## tetragonal Sr2Cu3Se2O2 (space group #139), neutral Se-site vacancy, 36-atom cell
DFT (PBEsol) results
remark: doubtful: a missing or small moment may come from starting with too little spin, or none
density of states within about 0.4 eV of the Fermi level: 0.286 states/eV per atom

## 1T-vanadium disulfide
PBEsol+SOC results
density of states within about 0.4 eV of the Fermi level: 0.644 states/eV per atom
largest spin moment on one atom: 0.500 μB
largest orbital moment on one atom, in size: 0.005 μB

## trigonal NiCuAl4 (space group #164), neutral Cu-site vacancy, 24-atom cell
HSE06 hybrid DFT results
density of states within about 0.4 eV of the Fermi level: 0.282 states/eV per atom

## rhombohedral Nb2W3Mo2 (space group #166), neutral antisite Mo on the Nb sublattice, 28-atom cell
r2SCAN meta-GGA results
density of states within about 0.4 eV of the Fermi level: 0.431 states/eV per atom

## orthorhombic SrCu2Al3 (space group #63), Ga atom occupying an Al lattice site (7-fold site), 1 in 12
r²SCAN+SOC results
density of states within about 0.4 eV of the Fermi level: 0.218 states/eV per atom

## orthorhombic ScNiSi3 (space group #65), neutral Si-site vacancy (site 3 of 3), 50-atom cell
r²SCAN+rVV10 results
density of states within about 0.4 eV of the Fermi level: 0.283 states/eV per atom

## rhombohedral silver indium diselenide (space group #166), Ca atom occupying an In lattice site, 14.3% Ca
DFT (PBEsol) results
density of states within about 0.4 eV of the Fermi level: 0.391 states/eV per atom

## tetragonal Ba2Ag3ZnAl4 (space group #115)
BEEF-vdW results
density of states within about 0.4 eV of the Fermi level: 0.605 states/eV per atom

## tetragonal yttrium disilicide
r²SCAN+D3(BJ)-ATM results
density of states within about 0.4 eV of the Fermi level: 0.413 states/eV per atom

## tetragonal Y3Al2 (space group #127), neutral Y-site vacancy (6-fold site), 30-atom cell
DFT (PBEsol) results
density of states within about 0.4 eV of the Fermi level: 1.250 states/eV per atom

## η2-AlCu (space group #12)
HSEsol results
density of states within about 0.4 eV of the Fermi level: 0.173 states/eV per atom

## orthorhombic Al4NPAs2 (space group #25), O atom occupying a N lattice site, 1 in 4
DFT (PBEsol) results
density of states within about 0.4 eV of the Fermi level: 0.090 states/eV per atom

## tetragonal Pt2CuAl (space group #123)
optPBE-vdW results
density of states within about 0.4 eV of the Fermi level: 0.227 states/eV per atom

## tetragonal AuAgIn (space group #107)
DFT (PBEsol) results
density of states within about 0.4 eV of the Fermi level: 0.280 states/eV per atom
elastic constant C11: 109.0 GPa
elastic constant C12: 89.85 GPa
elastic constant C13: 104.0 GPa
elastic constant C33: 101.6 GPa
elastic constant C44: 29.00 GPa

## Cu6InO8Cl (space group Fm-3m), neutral Cu vacancy, 32-atom cell
r2SCAN meta-GGA results
density of states within about 0.4 eV of the Fermi level: 0.419 states/eV per atom

## Nb6FeSn2 (space group P31m), Sb substituting for Sn, 1 in 6
r²SCAN+SOC results
density of states within about 0.4 eV of the Fermi level: 0.691 states/eV per atom

## TiSnTaSe6 (space group P3m1), As substituting for Se (site 6 of 6), 1 in 24
TASK results
density of states within about 0.4 eV of the Fermi level: 0.281 states/eV per atom

## orthorhombic Lu2HfIn5 (space group #65)
HSE12+SOC results
density of states within about 0.4 eV of the Fermi level: 0.478 states/eV per atom
energy of mixing from Lu3In5 and Hf3In5 in the Cmmm structure: 27.08 meV/atom

## D022 TaPd3, Ag atom occupying a Pd lattice site (site 2 of 2), 1 in 27
HLE17 results
density of states within about 0.4 eV of the Fermi level: 0.531 states/eV per atom

## Pd2AuZn3 (space group P4/mmm), Ag substituting for Pd, 12.5% Ag
AM05 results
density of states within about 0.4 eV of the Fermi level: 0.320 states/eV per atom

## Pt2Sn3 (space group P63/mmc), Rh substituting for Sn (6-fold site), 5.56% Rh
HSE06 hybrid DFT results
density of states within about 0.4 eV of the Fermi level: 0.309 states/eV per atom

## monoclinic Sn2Ge5C (space group #6), neutral interstitial H atom, 32-atom cell
r2SCAN meta-GGA results
density of states within about 0.4 eV of the Fermi level: 0.167 states/eV per atom

## KNp2Se6 (space group Immm), Ba substituting for K, 1 in 4
GAM results
density of states within about 0.4 eV of the Fermi level: 1.088 states/eV per atom
spin polarisation near the Fermi level: 91.49 %
largest spin moment on one atom: 3.678 μB

## tetragonal TiCoAl (space group #107), neutral Ti-site vacancy, 27-atom cell
HSE12s results
density of states within about 0.4 eV of the Fermi level: 0.493 states/eV per atom

## CaScSe2 (space group P4/nmm), neutral C interstitial, 32-atom cell
r²SCAN+SOC results
density of states within about 0.4 eV of the Fermi level: 0.308 states/eV per atom

## YSb4Te7 (space group P-3m1), neutral Sb interstitial, 36-atom cell
HSE06+D3(BJ) results
density of states within about 0.4 eV of the Fermi level: 0.133 states/eV per atom

## MnCo2Sn (space group Fm-3m), Cr substituting for Sn, 1 in 8
BEEF-vdW results
density of states within about 0.4 eV of the Fermi level: 0.484 states/eV per atom
spin polarisation near the Fermi level: 58.37 %
net spin moment of the cell: 42 μB
largest spin moment on one atom: 3.368 μB

## hexagonal Hf5In (space group #189)
DFT (PBEsol) results
density of states within about 0.4 eV of the Fermi level: 0.832 states/eV per atom

## cubic Sc6Al2CN (space group #225), neutral antisite Sc on the Al sublattice, 40-atom cell
MVS results
density of states within about 0.4 eV of the Fermi level: 0.422 states/eV per atom

## rhombohedral Ca3Cu7Zn2 (space group #166)
DFT (PBEsol) results
density of states within about 0.4 eV of the Fermi level: 0.464 states/eV per atom
shear modulus (Hill average): 29.61 GPa
Young's modulus (Hill average): 79.42 GPa
elastic constant C11: 114.8 GPa
elastic constant C12: 66.51 GPa
elastic constant C13: 61.43 GPa

## cubic MoIr7 (space group #225), Ag atom occupying an Ir lattice site (next to 12 Ir), 1 in 28
HSE06 hybrid DFT results
density of states within about 0.4 eV of the Fermi level: 0.591 states/eV per atom

## FeAl2 (space group Fd-3m), neutral Fe vacancy, 24-atom cell
HSE12s results
density of states within about 0.4 eV of the Fermi level: 0.360 states/eV per atom
spin polarisation near the Fermi level: -7.27 %
net spin moment of the cell: 14.81 μB
largest spin moment on one atom: 3.016 μB